| formula | case | theory | remark | result |
|---|---|---|---|---|
| gas-phase electron-impact dissociative ionization WHCl + e⁻ → H⁺ + WCl + 2e⁻ | - | ωB97M-V//ωB97X-D3(BJ) | not checked against measurements | thermochemical onset at 0 K 16.48 eV |
| slab model of the orthorhombic Pca21 Hf$_{0.5}$Zr$_{0.5}$O$_2$ (101) surface (free-standing, 4 cation layers) | polar axis along c, alternating Hf and Zr planes, 3 H$_2$O adsorbed on each surface and 1 H⁺ transferred from the positive to the negative surface per 37 Å² cell | PBEsol on r²SCAN+rVV10 geometries | not checked against measurements; sensitive to the arrangement of H | vacuum-level shift on going from the negatively to the positively polarised face 1.01 eV |